With rev-vdW-DF2, we obtain for CH3C(C)CC(CH)CH2/Ru(10-15) a smallest bond length between C of the adsorbate and Ru of the surface of 1.99 angstrom and a length of the longest C-C bond within the adsorbed species of 1.50 angstrom.